Simulation summary

## amorphous indium gallium oxide with an atomic In:Ga ratio of 1:2, O atom (bonded to 1 In and 3 Ga at 1.90 to 2.59 Å), defect-free, quenched sample 3
LAK on r2SCAN geometries results
remark: such values missed their lab check; a learned potential made the glass
¹⁷O C_Q: 3.65 MHz

## amorphous 2:1:2 indium-gallium-zinc oxide, O atom (neighbours Ga at 1.92 Å (which has 5 O), Zn at 2.03 Å (4 O), In at 2.19 Å (4 O), In at 2.27 Å (6 O); 2.66 Å from the defect) at an O vacancy holding two H (charge 0; as two H on metals; the missing O was bonded to 1 In, 1 Ga and 1 Zn; nearest metals Ga at 1.7 Å, Zn at 2.1 Å, In at 2.2 Å, Zn at 3.4 Å and Ga at 3.5 Å)
HSE06 on r2SCAN geometries results
remark: such values missed their lab check; a learned potential made the glass
¹⁷O C_Q: 2.25 MHz
EFG asymmetry parameter η: 0.86

## amorphous 1:3:6 indium-gallium-zinc oxide, O atom (bonded to 2 Ga and 1 Zn at 1.85 to 1.99 Å), defect-free, quenched sample 7
LAK on r2SCAN geometries results
remark: such values missed their lab check; a learned potential made the glass
¹⁷O C_Q: 5.51 MHz

## amorphous 4:2:3 indium-gallium-zinc oxide, O atom (bonded to 2 In and 1 Ga; 2.91 Å from the defect) at an O vacancy with one H 2.2 Å away (charge -1; as H on metal; the missing O was bonded to 2 In and 2 Ga; the metals nearest to the vacant site are In at 1.5 Å, Zn at 1.7 Å, In at 2.3 Å, Ga at 2.8 Å and Ga at 3.7 Å)
r²SCAN results
remark: such values missed their lab check; a learned potential made the glass; metals trap two of the electrons, and in HSE06 such forms are almost never as stable as charge +1
¹⁷O C_Q: 4.76 MHz
EFG asymmetry parameter η: 0.32

## amorphous indium zinc oxide with an atomic In:Zn ratio of 1:3, O atom (bonded to 2 In and 2 Zn; 3.13 Å from the defect) (the higher in coupling of 2 such) at an O vacancy holding one H (charge +1; as H on metal; the missing O was bonded to 1 In and 3 Zn; nearest metals Zn at 1.8 Å, Zn at 2.0 Å, In at 2.4 Å, Zn at 2.5 Å and Zn at 3.0 Å)
r²SCAN results
remark: such values missed their lab check; a learned potential made the glass
¹⁷O C_Q: 1.50 MHz
EFG asymmetry parameter η: 0.53

## amorphous gallium zinc oxide with an atomic Ga:Zn ratio of 1:1, O atom (bonded to 1 Ga and 3 Zn; 3.24 Å from the defect) at an O vacancy holding one H (charge +1; as H on metal; the missing O was bonded to 2 Ga and 1 Zn; nearest metals Ga at 1.6 Å, Ga at 2.0 Å, Zn at 2.5 Å, Zn at 3.1 Å and Zn at 3.3 Å)
LAK on r2SCAN geometries results
remark: such values missed their lab check; a learned potential made the glass
¹⁷O C_Q: -3.85 MHz

## amorphous indium gallium oxide with an atomic In:Ga ratio of 2:1, O atom (bonded to 3 In and 1 Ga; 3.18 Å from the defect) at two interstitial H from a split H2 (charge 0; as one H on metal and a hydroxyl; the metals nearest to either H are In at 1.8 Å, Ga at 2.6 Å, In at 2.7 Å, In at 2.7 Å and In at 2.8 Å)
HSE06 on r2SCAN geometries results
remark: such values missed their lab check; a learned potential made the glass
¹⁷O C_Q: 2.33 MHz

## amorphous indium gallium oxide with an atomic In:Ga ratio of 1:5, O atom (bonded to 1 In and 2 Ga; 2.56 Å from the defect) at an O vacancy (charge +2; the missing O was bonded to 1 In and 2 Ga; nearest metals Ga at 2.1 Å, Ga at 2.4 Å, In at 2.5 Å, Ga at 3.6 Å and Ga at 3.6 Å)
HSE06 on r2SCAN geometries results
remark: such values missed their lab check; a learned potential made the glass; includes a lasting rearrangement of the glass
¹⁷O C_Q: 3.26 MHz

## amorphous indium zinc oxide with an atomic In:Zn ratio of 5:1, O atom (bonded to 3 In; to 4 In without the defect; 1.88 Å from the defect) at interstitial H (charge +1; as a hydroxyl; nearest metals In at 2.6 Å, In at 2.6 Å, In at 2.6 Å, In at 2.8 Å and In at 3.4 Å)
HSE06 on r2SCAN geometries results
remark: such values missed their lab check; a learned potential made the glass
¹⁷O C_Q: 3.72 MHz

## amorphous indium zinc oxide with an atomic In:Zn ratio of 1:1, O atom (bonded to 2 In and 2 Zn; 3.64 Å from the defect) at interstitial H (charge -1; as a hydroxyl; nearest metals Zn at 2.3 Å, In at 2.5 Å, Zn at 2.5 Å, Zn at 2.7 Å and In at 3.0 Å)
r²SCAN results
remark: such values missed their lab check; a learned potential made the glass; it may ionize in a larger cell; metals trap two of the electrons, and in HSE06 such forms are almost never as stable as charge +1; includes a lasting rearrangement of the glass
¹⁷O C_Q: -1.06 MHz
EFG asymmetry parameter η: 0.20

## amorphous gallium zinc oxide with an atomic Ga:Zn ratio of 5:1, O atom (bonded to 1 Ga and 2 Zn; 3.30 Å from the defect) at an O vacancy holding two H (charge +2; as one H on metal and a hydroxyl; the missing O was bonded to 2 Ga and 1 Zn; nearest metals Ga at 1.8 Å, Ga at 2.1 Å, Zn at 2.5 Å, Ga at 2.9 Å and Ga at 3.1 Å)
HSE06 on r2SCAN geometries results
remark: such values missed their lab check; a learned potential made the glass
¹⁷O C_Q: 5.05 MHz

## amorphous gallium zinc oxide with an atomic Ga:Zn ratio of 2:1, O atom (bonded to 1 Ga and 2 Zn; 2.99 Å from the defect) at an O vacancy holding one H (charge +1; as H on metal; the missing O was bonded to 3 Ga; nearest metals Ga at 1.8 Å, Ga at 1.9 Å, Ga at 2.8 Å, Ga at 3.5 Å and Ga at 3.7 Å)
r²SCAN results
remark: such values missed their lab check; a learned potential made the glass; includes a lasting rearrangement of the glass
¹⁷O C_Q: -4.25 MHz
EFG asymmetry parameter η: 0.76

## amorphous 2:3:1 indium-gallium-zinc oxide, O atom (bonded to 2 In and 2 Zn; 3.19 Å from the defect) at an O vacancy holding one H (charge +1; as H on metal; the missing O was bonded to 1 In, 2 Ga and 1 Zn; nearest metals Ga at 1.8 Å, Zn at 2.2 Å, In at 2.4 Å, Ga at 3.1 Å and Zn at 3.5 Å)
r²SCAN results
remark: such values missed their lab check; a learned potential made the glass; includes a lasting rearrangement of the glass
¹⁷O C_Q: -3.35 MHz
EFG asymmetry parameter η: 0.89

## amorphous Ga-Zn oxide (Ga:Zn = 1:2), O atom (bonded to 2 Ga and 1 Zn at 1.83 to 2.03 Å) (the lower in coupling of 2 such), defect-free, quenched sample 6
r2SCAN with semicore states results
remark: such values missed their lab check; a learned potential made the glass
¹⁷O C_Q: 5.74 MHz

## amorphous indium gallium oxide with an atomic In:Ga ratio of 1:1, O atom (bonded to 3 In and 1 Ga; 2.46 Å from the defect) at an O vacancy holding one H (charge -1; as H on metal; the missing O was bonded to 1 In and 2 Ga; nearest metals Ga at 1.6 Å, Ga at 1.6 Å, In at 2.3 Å, In at 3.4 Å and Ga at 3.6 Å)
HSE06 on r2SCAN geometries results
remark: such values missed their lab check; a learned potential made the glass; metals trap two of the electrons, and in HSE06 such forms are almost never as stable as charge +1
¹⁷O C_Q: -3.22 MHz

## amorphous gallium zinc oxide with an atomic Ga:Zn ratio of 1:5, O atom (bonded to 4 Zn at 1.85 to 2.06 Å), defect-free, quenched sample 3
LAK on r2SCAN geometries results
remark: such values missed their lab check; a learned potential made the glass
¹⁷O C_Q: 1.91 MHz

## amorphous 10:1:1 indium-gallium-zinc oxide, O atom (bonded to 3 In; 1.79 Å from the defect) at interstitial H (charge +1; as a hydroxyl; nearest metals In at 2.4 Å, In at 2.6 Å, In at 2.7 Å, In at 2.8 Å and In at 3.1 Å)
r²SCAN results
remark: such values missed their lab check; a learned potential made the glass
¹⁷O C_Q: 3.82 MHz
EFG asymmetry parameter η: 0.61

## melt-quenched amorphous InGaZnO4 (quench rate 3 K/ps), O atom (bonded to 1 Ga and 2 Zn; 3.84 Å from the defect) at an O vacancy (charge +2; the missing O was bonded to 3 Ga; nearest metals Ga at 1.6 Å, Ga at 2.1 Å, Ga at 2.7 Å, Ga at 2.7 Å and In at 3.2 Å)
HSE06 on r2SCAN geometries results
remark: such values missed their lab check; a learned potential made the glass; includes a lasting rearrangement of the glass
¹⁷O C_Q: 3.24 MHz

## amorphous 3:2:1 indium-gallium-zinc oxide, O atom (bonded to 3 In; 3.23 Å from the defect) at interstitial H (charge -1; as H on metal; nearest metals Ga at 1.7 Å, Ga at 1.9 Å, Ga at 2.8 Å, Ga at 2.9 Å and In at 3.3 Å)
LAK on r2SCAN geometries results
remark: such values missed their lab check; a learned potential made the glass; usually not the lowest form at this charge
¹⁷O C_Q: 4.17 MHz

## amorphous indium zinc oxide with an atomic In:Zn ratio of 1:2, O atom (bonded to 3 In; 2.99 Å from the defect) at interstitial H (charge -1; as a hydroxyl; nearest metals In at 2.4 Å, Zn at 2.5 Å, Zn at 2.5 Å, In at 2.6 Å and Zn at 3.4 Å)
HSE06 on r2SCAN geometries results
remark: such values missed their lab check; a learned potential made the glass; it may ionize in a larger cell; metals trap two of the electrons, and in HSE06 such forms are almost never as stable as charge +1
¹⁷O C_Q: 5.51 MHz

## amorphous indium zinc oxide with an atomic In:Zn ratio of 2:1, O atom (bonded to 4 In at 2.07 to 2.22 Å), defect-free, quenched sample 4
LAK on r2SCAN geometries results
remark: such values missed their lab check; a learned potential made the glass; the sign means little, as η is near 1
¹⁷O C_Q: 1.22 MHz

## amorphous 4:1:1 indium-gallium-zinc oxide, O atom (bonded to 2 In, 1 Ga and 1 Zn; 3.03 Å from the defect) at interstitial H (charge +1; as a hydroxyl; nearest metals Zn at 2.4 Å, Zn at 2.5 Å, In at 2.6 Å, Ga at 2.6 Å and Ga at 2.8 Å)
r²SCAN results
remark: such values missed their lab check; a learned potential made the glass
¹⁷O C_Q: 1.91 MHz
EFG asymmetry parameter η: 0.81

## amorphous In-Ga oxide (In:Ga = 3:1), O atom (neighbours Ga at 1.85 Å (which has 4 O), In at 2.16 Å (5 O), In at 2.24 Å (3 O); 3.08 Å from the defect) at an O vacancy (charge 0; the missing O was bonded to 3 In; nearest metals In at 1.6 Å, In at 2.2 Å, In at 2.6 Å, In at 2.8 Å and Ga at 3.0 Å)
HSE06 on r2SCAN geometries results
remark: such values missed their lab check; a learned potential made the glass
¹⁷O C_Q: 3.33 MHz
EFG asymmetry parameter η: 0.47

## amorphous indium zinc oxide with an atomic In:Zn ratio of 1:5, O atom (bonded to 4 Zn; to 1 In and 3 Zn without the defect; 2.85 Å from the defect) at interstitial H (charge -1; as a hydroxyl; nearest metals Zn at 2.4 Å, Zn at 2.4 Å, Zn at 2.7 Å, Zn at 2.7 Å and Zn at 3.0 Å)
LAK on r2SCAN geometries results
remark: such values missed their lab check; a learned potential made the glass; it may ionize in a larger cell; metals trap two of the electrons, and in HSE06 such forms are almost never as stable as charge +1; includes a lasting rearrangement of the glass
¹⁷O C_Q: 1.28 MHz